We ran HSE06 hybrid DFT on strontium gold germanide (Sr₅Au₄Ge) [P4/mmm, no. 123] (remark: doubtful: it includes the strain energy of another functional's geometry) and found that its formation energy from the elements is -0.6 eV atom⁻¹.